Simulation summary

Task: estimate the DFT (r2SCAN) result for Cd substituting for Al (next to 3 Sb and 1 Se) in Al5Sb3Se3 (space group Pmm2) (1 in 20).
Answer: length of lattice vector a 4.112 Å, b-axis length 12.50 Å, unit-cell edge length c 6.104 Å, mean dopant–neighbour distance over the 4 closest atoms 2.734 Å and atomic volume change ΔΩ/Ω$_{0}$ 0.366 %

Task: estimate the DFT (r2SCAN) result for Ni2AuInSb (space group P3m1).
Answer: length of lattice vector a 4.249 Å and unit-cell edge length c 5.432 Å